Formula, Symmetry, System, observed, Theory, Remark, Result
CuAlSn2O6 (copper aluminum tin oxide), "R3, #146", "Zn_Al, 1 of 4 replaced", -, PBE, -, unit-cell edge length a 5.343 Å; c-axis length 13.95 Å; mean dopant-site bond length (CN = 6) 2.136 Å; ΔV_atom/V_atom 1.347 %
B4 magnesia, -, -, "MgO (rock-salt, Fm-3m): band gap = 7.8 eV (approximate)", TPSS, -, calculated largest E_g near the Fermi energy 3.604 eV; calculated energy separation between the highest filled and lowest empty states 3.604 eV
Ag-Al compound Ag3Al4, "I4/mmm, #139", "V_Al× (next to 4 Ag and 8 Al), 35-atom supercell, Ag-rich conditions", -, PET-MAD-S 1.6 (machine-learned potential), -, energy of formation 0.71 eV
alpha-ScHO2, Pnma, "neutral H vacancy, 32-atom cell", -, PBE, doubtful, largest local spin magnetic moment μ_spin 0.548 Bohr magnetons
L12 MnPt3, -, "(111) surface, film 4.5 angstroms in thickness", -, WC, doubtful: it includes the strain energy of another functional's geometry, surface energy per unit area 1.97 J m-2
K3NaCr2O8 (potassium sodium chromium oxide), "P-3m1, #164", "Sr_K (14-fold site), 1 of 6 replaced", -, PBEsol, -, total magnetization of the cell 1 Bohr magnetons; largest local spin magnetic moment μ_spin 0.538 Bohr magnetons
Ge7Si5, "R3, #146", "N_Ge (next to 3 Ge and 1 Si), 7.14% N-doped", -, LDA, -, calculated energy separation between the highest filled and lowest empty states 0.000 eV
Ge4Si2Ta3, "C2, #5", "(001) surface, film 13.4 angstroms in thickness", -, optB86b-vdW, -, calculated band gap 0.00 eV
KBr, Pm-3m, "Se substituting for Br, 1 in 16", -, PBEsol, -, substitution energy E_sub 3.07 eV
2H-tin(IV) sulfide, "P-3m1, #164", "two-dimensional crystal, N = 3 layers", SnS2 (P-3m1): ionisation energy = 6.54 eV, LDA, -, ionization potential 6.68 eV
Co-Ag-Al compound CoAgAl, "P3m1, #156", "(11-20) surface, film 7.0 angstroms in thickness", -, MACE-MPA-0 (machine-learned potential), -, surface energy per unit area 1.11 J m-2
Mg4AlNbO8 (magnesium aluminum niobium oxide), "I-4, #82", "H_i×, 28-atom supercell", -, PBEsol, -, total magnetization of the cell 0.926 Bohr magnetons; largest local spin magnetic moment μ_spin 0.564 Bohr magnetons
Hf-Ga compound Hf2Ga, "I4/mcm, #140", -, -, vdW-DF-C09, -, density of electronic states g(E) within roughly 0.4 eV on either side of the Fermi level 0.928 states/eV per atom
Al2In2Se3Te3, -, two-dimensional crystal, -, PBE, doubtful, ionization potential 5.34 eV
Mg5CdO6 (magnesium cadmium oxide), "C2/m, #12", "Cd_Mg× (site 2 of 3), vs. pure elements, 36 atoms/cell", -, MACE-MPA-0 (machine-learned potential), -, energy of formation 3.77 eV
RuVO4, P21/c, "(010) surface, 9.5 Å film", -, r²SCAN, -, calculated band gap 0.00 eV
Ga2ScInO6 (gallium scandium indium oxide), "R3, #146", -, -, MACE-MPA-0+D3(BJ) (machine-learned potential), -, v_t (polycrystal) 3.561 km/s; Debye temperature (elastic) 532.8 K
ordered PtS0.75Se1.25, "P3m1, #156", "Cl_S (site 1 of 3), 1 of 9 replaced", -, r2SCAN+D3(BJ), -, substitution energy E_sub 0.62 eV
Zn4TeSe2S, P-42m, -, -, GLLB-SC, -, reciprocal of the direction-averaged inverse hole effective mass 0.273 mₑ
cubic perovskite BZO, -, "Ca_Ba, 1 of 8 replaced", -, PBEsol, -, unit-cell edge length a 4.177 Å; ΔV_atom/V_atom -0.968 %
SeTe5, "C2, #5", "(100) surface, film 11.7 angstroms in thickness", -, LDA, -, CBM depth below vacuum 4.74 eV
palladium diantimonide, "Pa-3, #205", "(001) surface, film 9.7 angstroms in thickness", -, PBE, -, density of electronic states g(E) within roughly 0.2 eV on either side of the Fermi level 0.437 states/eV per atom
zinc metastannate, "C2/m, #12", -, -, SevenNet-0+D3(BJ) (machine-learned potential), -, formation enthalpy -1.60 eV per atom
ZrSnS4 (zirconium tin sulfide), "C2/m, #12", "two-dimensional crystal, N = 2 layers", -, PBE+D3(BJ), -, ionization potential 6.52 eV